Calculated properties

When sulfur at the selenium position (S_Se) (site 3 of 4) in HfZr2TaSe8 in P2/m (1/16 substitution) is calculated with rVV10, the substitution energy is -0.53 eV.